Fe₂NbCa₃S₉ (No. 164), on the lattice of Sr3NbFe2S9 by HSE06 => magnetic moment per atom 0.7 μB per atom
SnGeSTe (Pm) by r2SCAN+rVV10 => d_min(Te–first shell) 2.742 angstrom, longest Te–neighbour distance in the first coordination sphere 2.916 angstrom
V₃Mg₂O₈ (No. 12), +1.5% biaxial strain in the (001) plane by HSE06 => magnetic moment per atom 0.1 μB per atom
Al₂TeSe (No. 46) by PBEsol => mean atomic volume 24 Å³ per atom
SnCu₄Pd (No. 216) by MACE-MPA-0 (machine-learned potential) => modulus of rigidity (Hill average) 33.46 GPa, isotropic Young's modulus in the Voigt–Reuss–Hill (VRH) scheme 90.85 GPa, elastic stiffness coefficient c11 145.4 GPa, elastic stiffness coefficient c12 87.08 GPa, elastic stiffness coefficient c44 36.68 GPa, Poisson's ratio (Hill) 0.358
Zr₂HfS₂Te₃Se (No. 1) by HISS (remark: doubtful) => calculated Eg 0.5 eV
InTlF₆ (No. 148), on the lattice of BiInF6 by LDA => incompressibility 47 GPa
Sn₂Au₂Ce (No. 139) by PBEsol => DOS spin polarization near EF 82.57 %